First-principles data

MACE-MPA-0 (machine-learned potential) gives InGaSb2O8 [P-1] a minimum optical phonon frequency ω_min at the Γ point (imaginary modes negative) of 110.3 cm^-1. GGA-PBEsol predicts that TlHHfF6 [P1] has an elastic-constant Debye temperature TD of 104.6 K.